Computed values

We ran RPBE//r²SCAN+rVV10 on an inhibitor layer of acetone (bound by acetone → C3H5O* + ½ H2) on bare Mo(110) (1.54 nm² cell) (remark: r2SCAN+rVV10 missed its lab check on layers' densities and losses) and found that its reaction energy per added molecule from 0 to 0.7 per nm² is -0.72 eV, its reaction energy per added molecule from 0.7 to 1.3 per nm² is -0.70 eV, its reaction energy per added molecule from 1.3 to 2 per nm² is -0.59 eV, its reaction energy per added molecule from 2 to 2.6 per nm² is -0.62 eV, its reaction energy per added molecule from 2.6 to 3.3 per nm² is -0.14 eV and its reaction energy per added molecule from 3.3 to 3.9 per nm² is 0.35 eV.